Simulation summary

According to rev-vdW-DF2, C in a subsurface interstitial site below the N-terminated (10-11) face of TaN in the ε phase (1.2 C atoms/nm², most stable site 2.15 to 4.3 Å deep) (remark: metastable, as a structure with a displaced host atom lies lower) has a frozen-host frequency of the lowest-lying of the three vibrational modes of the carbon atom of 731 cm-1, an intermediate frequency among the three frozen-host vibrational modes of the carbon atom of 742 cm-1 and a ν_max(C) (highest of 3 modes, fixed host) of 779 cm-1.